YScSbSe [R3m, rhombohedral] | DFT-r2SCAN | average volume per atom 24.9 Å3/atom
Al3BS6 [P2_1, monoclinic] | DFT-r2SCAN | average volume per atom 18.8 Å3/atom
Fe4As2O9 [Pbam] | r²SCAN+U | average volume per atom 12.9 Å3/atom
HgGa2Te2 [P-6m2, hexagonal] | r²SCAN+rVV10 | average volume per atom 31.3 Å3/atom